Calculated properties

PBEsol gives Be at the Σ5 (210)[001] symmetric tilt grain boundary in bcc Mo (one solute atom per 0.89 nm²) (remark: the same calculation in r2SCAN missed its lab check) a segregation energy at the preferred site with respect to the substitutional position in bulk Mo (negative = exothermic) of -1.44 eV. HSE06 gives the Ti_Zr-Va_O associate in monoclinic zirconia (charge +1, spin 1/2, on the O site with 3 Zr at a mean 2.09 Å, about C1 symmetry, nucleus: Ti with 6 O at 1.95 to 2.33 Å, part of the defect and with the most spin) (remark: transition-metal guests' couplings missed their lab check; much of the isotropic part may be the PAW potential's error; the orbital term is left out, and may be large) an A_iso(⁴⁷Ti) of 27.1 MHz. r2SCAN+rVV10 gives the reaction H2O(g) → O(surface) + H2(g) on Ir(111) slab, initially bare, with O surface coverage of 5.2 atoms per square nanometre (0.76 nm^2 surface supercell) (remark: this method missed its lab check) a mean energy change of the reaction on going from zero to this coverage of 0.59 eV. LAK ΔSCF on r2SCAN geometries predicts that a Zn atom (neighbours O at 1.92, 1.95, 2.02 and 2.11 Å; nearest metal Ga at 2.83 Å; 3.29 Å from the defect) at an O vacancy (charge +2; the missing O was bonded to 3 Ga; nearest metals Ga at 1.8 Å, Ga at 1.8 Å, Ga at 2.3 Å, Zn at 3.3 Å and Zn at 3.4 Å) in amorphous Ga-Zn oxide (Ga:Zn = 1:1) (remark: not checked against measurements; a learned potential made the glass; includes a lasting rearrangement of the glass; without the cell's charged background, about 0.2 eV higher per unit of positive charge) has a zinc 2p core-level binding energy minus its mean value in the film without defects of 0.52 eV. PBEsol on r2SCAN geometries predicts that Zr-site Si in amorphous Ni₅₀Zr₅₀ (arithmetic mean over sites) (remark: not checked against measurements; a learned potential made the glass; only 2 sites gave a value) has a substitutional formation energy referenced to bulk Si and bulk Zr of -0.91 eV. CCSD(T)//ωB97X-D3(BJ) gives Nb(CH₃)₃Cl₂ + SiH₃N(CH₃)₂ → Nb(N(CH₃)₂)(CH₃)₂Cl₂ + SiH₃CH₃ (ligand exchange, gas phase) (remark: not checked against measurements) a reaction enthalpy ΔH_r (298 K) of -88.2 kJ mol⁻¹. HSE06-D3(BJ) on r2SCAN+rVV10 geometries predicts that a bilayer of GaSe-type GaInS2 (S-In-Ga-S from the bottom) on GaSe-type GaInS2 (S-Ga-In-S from the bottom) in AbbA AccA stacking (stacking notation starts at the bottom, capitals mark anions) (remark: not checked against measurements; sensitive to the layer spacing, which this method didn't relax) has an energy relative to AbbA BaaB stacking of 101.39 meV per unit cell. ωB97M-V//ωB97X-D3(BJ) gives the gas-phase dissociative ionization e⁻ + Mg(OH)(acac) → Mg(acac) + OH⁺ + 2 e⁻ (acac: acetylacetonato) (remark: not checked against measurements) a 0 K thermochemical threshold energy of 17.95 eV. HSE06 predicts that Fe on Ga's site with added H near the interface of Si3N4 on the polar faces of GaN (in the GaN, 3.2 Å away from interface 1 with Si₃N₄, gallium face (0001)) (remark: one site in one model; its depth differs with its charge; not checked against measurements) has an energy to release H into an interstitial site 4.9 Å into GaN, Fermi level mid-gap in GaN of 0.34 eV and an energy gained by moving H from an interstitial site 4.9 Å into GaN to the bound site, E_F at the conduction-band edge of GaN of 1.19 eV. r²SCAN gives an O atom (bonded to 3 In and 1 Ga; 2.79 Å from the defect) at an O vacancy with one H 2.8 Å away (charge -1; as H on metal; the missing O was bonded to 2 In and 2 Ga; the metals nearest to the vacant site are In at 1.8 Å, Ga at 1.9 Å, In at 2.2 Å, Ga at 2.5 Å and Ga at 3.6 Å) in amorphous oxide of In and Ga in the atomic ratio 2:1 (remark: such values missed their lab check; a learned potential made the glass; metals trap two of the electrons, and in HSE06 such forms are almost never as stable as charge +1; includes a lasting rearrangement of the glass) a ¹⁷O quadrupole coupling C_Q (eQV_zz/h) of -2.66 MHz and a quadrupole asymmetry parameter η of 0.65. PBEsol with a finer k-mesh on r2SCAN+rVV10 geometries gives a shorted capacitor of wurtzite Al0.67Sc0.33N (0001) between W(110) electrodes (8 cation planes thick, ordered alloy with zigzag chains of the rarer cation, bcc W strained to fit the film, abrupt single-domain model, with 2/3 N added for each outermost cation at its top interface, polarized away from the top interface) (remark: the same calculation in HSE06 missed its lab check; an electrode reconstructed) an electron barrier height for polarization directed away from the interface of 1.58 eV, an electron Schottky barrier height with polarization pointing toward the interface of 1.14 eV, a hole SBH at the interface on the tail side of the polarization vector of 1.18 eV and a hole barrier Φ_h at the interface with positive bound polarization charge of 1.62 eV. RPBE on r2SCAN geometries predicts that Pt on N's site in TiTaN2 (I41/amd) (an ordered alloy) (remark: not checked against measurements) has an E_sol(Pt) vs. bulk Pt and N₂ of 5.16 eV. LC-ωPBE-D3(BJ)/SMD//B3LYP-D4 predicts that the aqueous cleavage of the Sn-O bond of Sn(CH3)(OH)2-OSn(OH)2CH3 (a cluster model of a tin-oxo resist) by H3PO4 (3 further explicit waters, etchant at 1 mol/L, a path on which the metal first binds the new group) (remark: this method missed its lab check; includes the metal's uptake of water; the metal may hold too few waters; forms with a further bridge, which can be much lower, were left out) has a relative Gibbs energy of the pre-reactive complex (25 °C, separated reactants as zero) of -45.8 kJ mol⁻¹, a ΔG(INT) relative to isolated reactants (bond unbroken, new metal-bound group other than H₂O, T = 25 °C) of -49.9 kJ mol⁻¹ and a G(product complex) − G(separated reactants) at 25 °C of -40.6 kJ mol⁻¹. rev-vdW-DF2 gives S(ads) on the Pd (100) facet (S coverage 1.6 atoms/nm², lowest-energy site) (remark: this method missed its lab check on pure metals) an energy of adsorption per S atom from H₂S gas with release of H₂ gas (negative for an exothermic process) of -2.56 eV. PBE0-D3(BJ)//ωB97X-D3(BJ) predicts that the gas-phase dissociative ionization e⁻ + WHEt5 → WEt5⁺ + H + 2 e⁻ (remark: not checked against measurements) has a 0 K thermochemical threshold energy of 7.96 eV. r2SCAN+rVV10 predicts that a surface Al atom (bonded to 3 O, and to C of the adsorbate; 0.1 Å below the adsorbate-free surface's top heavy atom) beside intact adsorbed GaMe3 on clean amorphous Al₂O₃ (θ = 0.90 nm⁻²) (remark: one small patch, and a learned potential made the glass; partly dissociated, with a bond stretched by over 18%; at best metastable, as a reacted form is lower) has a minimum bond distance r_min(Al–O) of 1.71 Å, a longest Al–O bond length of 1.80 Å and an interatomic distance of the Al-C bond (substrate to adsorbate) of 2.03 Å. ωB97M-V//ωB97X-D3(BJ) gives the gas-phase silylation Co(CH2CHCH2)(CO)3 + SiHCl3 → Co(SiCl3)(CO)3 + CH3CHCH2 (remark: not checked against measurements; part of the path wasn't followed, so the barrier may be higher) an enthalpy of activation at 298 K (singlet pathway, from separated reactants) of 64.5 kJ mol⁻¹. DD-RSH-CAM predicts that the Pb_Ga defect in ordered Ga₀.₇₅Al₀.₂₅P (P4̄3m, cubic) (ordered alloy) (remark: this method missed its lab check on levels) has a ZPL position for hole capture by a center of charge 0 of 1.82 eV, a structural relaxation energy after a defect of charge 0 captures a hole of 0.20 eV, a mean phonon energy of the q → q + 1 hole-capture transition with q = 0 of 40 meV, a Huang–Rhys factor S (lower bound, hole capture, q = 0) of 5.1, a classical NMP hole-capture barrier (initial charge state 0) of 3.24 eV and a PL band maximum ħω_max for radiative capture of a VBM hole in charge state 0 of 1.61 eV. LAK on r2SCAN geometries predicts that an O atom (bonded to 3 Ga; 2.65 Å from the defect) at interstitial H (charge -1; as a hydroxyl; nearest metals Ga at 2.5 Å, Ga at 2.5 Å, Ga at 2.6 Å, Ga at 2.6 Å and Ga at 3.0 Å) in amorphous oxide of In and Ga in the atomic ratio 1:5 (remark: such values missed their lab check; a learned potential made the glass; metals trap two of the electrons, and in HSE06 such forms are almost never as stable as charge +1) has a ¹⁷O quadrupole coupling C_Q (eQV_zz/h) of 5.08 MHz. transition-state theory on r2SCAN+rVV10 predicts that a single adatom of Co on Cu(100) with one quarter of its top-layer sites taken by Ga (remark: not checked against measurements; the added element's arrangement is assumed; the prefactor is assumed, and may be tenfold off) has a per-path rate constant for adatom exchange with a surface atom at 25 °C of 60 s⁻¹, a per-path rate constant for adatom exchange with a surface atom at 100 °C of 8900 s⁻¹, a per-path rate constant for adatom exchange with a surface atom at 250 °C of 2.7e+06 s⁻¹ and a per-path rate constant for adatom exchange with a surface atom at 400 °C of 6.3e+07 s⁻¹. optB88-vdW//rev-vdW-DF2 predicts that O₂ on the dmpd-covered Ru(101̄5) surface (1.2 dmpd nm⁻²) (1.69 nm² cell, dmpd: 2,4-dimethylpentadienyl) (remark: the same calculation in rev-vdW-DF2 missed its lab check on clean surfaces; an adsorbed state may be short-lived; it may split as it lands) has an adsorption energy E_ads (negative = bound) of -3.02 eV. r2SCAN+rVV10 on rev-vdW-DF2 geometries gives an ordered monolayer of the carboxylic acid C7H5F9O2 (R-COOH → RCOO* + ½ H2, R = 1H,1H,2H,2H-perfluorohexyl) on unfunctionalized NiAl(110) (Γ = 2.89 molecules nm⁻², 1/cell) (remark: this kind of calculation missed its lab check; such changes were mostly too negative) a work-function modification Δϕ due to the coating of -0.02 eV. PBEsol predicts that the band of the Si-O stretch of OH bonded to Si (mixed with the bend of OH bonded to Si; motion of the slab's own bonds; 5 modes per cell) at the reacting site before the step O-H* + GaMe3 → O-GaMe2* + CH4 on Q³ α-cristobalite SiO₂(101) surface (4.9 SiOH nm⁻²) (supercell cross-section 1.6 nm²) (remark: not checked against measurements; rough, from few k-points) has an in-plane infrared intensity I_x + I_y per cell of 610 km/mol. ωB97M-V/SMD//B3LYP-D4 gives TS2 (aqueous Ti–O cleavage by HF₂⁻, Ti(OH)₂F-OTi(OH)₃ cluster model of TiO₂) (3 further explicit waters, etchant at 1 mol/L, a path on which the metal first binds the new group; at this point: Ti-F forms) a WBI of the forming Ti–F bond of 0.06. RPBE predicts that diffusion of the Ni self-interstitial along the coincidence interface of NiAl(110) with O-terminated α-quartz SiO2(0001) (matched at 15:8 surface cells, rotated by 30°, SiO2 strained by 2.9% and 0.8%) (remark: the same calculation in r2SCAN missed its lab check; an idealized interface; metastable, as the host can rebuild around the defect) has an energy of the defect at the boundary minus that of the same defect in bulk NiAl of -3.44 eV. r2SCAN on HSE06 geometries gives the Zn_In-Zn_In associate in bixbyite indium oxide (charge -1, spin 1/2, on the In site with 6 O at a mean 2.18 Å and the In site with 6 O at a mean 2.19 Å, about C1 symmetry, nucleus: O with 3 In at 2.15 to 2.21 Å and 1 Zn at 2.25 Å, 2.53 Å from the atom with the most spin) (remark: this charge is never the stable one) a ¹⁷O nuclear quadrupole coupling e²Qq/h of -2.64 MHz and a ∫(ρ↑ − ρ↓) dV over the atom's Voronoi cell of 0.202 electrons. PBEsol on r2SCAN+rVV10 geometries predicts that a free-standing La₂O₃ (011̄1) thin film of 6 cation layers (hexagonal, P-3m1) (Miller indices referred to a 3.9 × 3.9 × 6.1 Å cell, 2×1 surface cell, 3 NH₃ adsorbed per 55 Å² cell on each surface) (remark: not checked against measurements; some molecules are loosely bound and turn easily; sensitive to the arrangement of H) has a size of the vacuum-level shift from one face to the other of 0.00 eV. HSE06 gives Y on Hf's site next to a vacancy of O in HfSiO4 (I41/amd) (charge 0, spin 1/2, about Cs symmetry, nucleus: Hf with 7 O at 2.06 to 2.24 Å, 3.14 Å from the atom with the most spin) (remark: this charge is never the stable one; the isotropic part lacks core polarization) an isotropic component of the ¹⁷⁷Hf hyperfine tensor of -5.22 MHz and a ¹⁷⁷Hf anisotropic hyperfine parameter b (A∥ = a + 2b) of 1.96 MHz. r²SCAN predicts that a Zn atom (bonded to 4 O at 1.95 to 2.07 Å) in amorphous oxide of In and Zn in the atomic ratio 2:1 (quenched, defect-free, sample ID 4) (remark: such values missed their lab check; a learned potential made the glass) has a ⁶⁷Zn C_Q of 21.2 MHz and a quadrupole asymmetry parameter η of 0.82. rev-vdW-DF2//r2SCAN+rVV10 predicts that the ligand transfer F* + SiCl2(CH3)2 → Cl* + SiFCl(CH3)2, which hands Cl to a top Pb atom (originally bonded to 7 F) on β-phase PbF₂(111) (1.35 nm^2 surface supercell) (remark: not checked against measurements) has an adsorption energy of the unreacted molecule (negative = exothermic) of -0.41 eV. HSE06 gives Ce on Hf's site in HfZrO4 (P21) (an ordered alloy) (remark: this charge state isn't settled) a minimum Ce–O interatomic distance in charge state +2 of 2.11 Å, a Ce displacement from the ideal lattice site, charge state +2 of 0.11 Å, a minimum Ce–O interatomic distance in charge state 0 of 2.11 Å, a Ce displacement from the ideal lattice site, charge state 0 of 0.10 Å, a minimum Ce–O interatomic distance in charge state -1 of 2.20 Å and a Ce displacement from the ideal lattice site, charge state -1 of 0.12 Å. r2SCAN ΔSCF on HSE06 geometries gives an Al atom (bonded to 1 H at 1.69 Å and 4 O at 1.82 to 1.92 Å; bonded to the added H; 0.3 Å into the amorphous Al2O3 from the interface) at an O vacancy with added 2 H (charge +2; 1.8 Å into the amorphous Al2O3 from the interface) in a stack of amorphous Al2O3 on amorphous SiO2 (remark: atoms' shifts narrowly missed their lab check; one small model of the interface; includes a wider rearrangement of the stack; the frozen core made Al's shifts 12% off in test molecules) an Al 2p chemical shift from the average binding energy in the bulk-like region of the amorphous Al₂O₃ in the absence of the defect of 1.62 eV.